Calculations on the (110) surface of Y8Rh5C12 in #12 with r2SCAN meta-GGA yield a work function of 3.39 eV.